Simulation summary

At the r2SCAN meta-GGA level, Ge2 Ho1 Ni1(1 3 1) surface (Cmcm, no. 63) (terminated by Ni over Ge) shows a surface relaxation Δz of the outer Ni atoms (relative to the slab center, outward positive) of -0.38 Å. At the r2SCAN+U level, Ba2 Co1 O4(1 0 1) surface (Pnma, no. 62) (terminated by 2 O over Ba) shows a surface relaxation Δz of the outer O atoms (relative to the slab center, outward positive) of -0.21 Å. At the r2SCAN meta-GGA level, Ta(2 1 1) surface (Im$\bar{3}$m, no. 229) (terminated by Ta over Ta) shows a surface relaxation Δz of the outer Ta atoms (relative to the slab center, outward positive) of -0.19 Å. According to r2SCAN meta-GGA, Cu3 O4 Sr1(1 0 0) surface (P4/mmm, no. 123) (terminated by half a plane of SrCu over 2 O) has a surface relaxation Δz of the outer Sr atoms (relative to the slab center, outward positive) of -0.73 Å and a surface relaxation Δz of the outer Cu atoms (relative to the slab center, outward positive) of -1.17 Å.